First-principles data

O vacancy in a TiN(001)/monoclinic ZrO2(010)/TiN(001) stack, distance to the outermost electrode plane 7.2 Å, interface 1, in ZrO2 (monoclinic), coordination 3 Zr, sheet density 9.2×10¹³ cm⁻²; LAK (remark: one site in one model; includes a wider rearrangement of the stack; not checked against measurements); formation energy with the electron reservoir at the electrode Fermi level and O2 molecules as the atomic reservoir: 5.80 eV; energy change on transferring O from this site to a pre-existing N vacancy in the gate metal (negative if favorable): 1.33 eV; relocation energy of oxygen from this site to the nearest interface (negative if favorable): 0.23 eV